a-In-Ga-Zn-O with an In:Ga:Zn atomic ratio of 1:4:1 / r²SCAN (remark: a learned potential made the glass) / fraction of 4-fold coordinated Ga atoms 62 % / fraction of 5-fold coordinated Ga atoms 33 % / fraction of 6-fold coordinated Ga atoms 5 %
amorphous In-Ga oxide (In:Ga = 1:2) / r²SCAN (remark: a learned potential made the glass) / fraction of 4-fold coordinated Ga atoms 55 % / fraction of 5-fold coordinated Ga atoms 39 % / fraction of 6-fold coordinated Ga atoms 6 %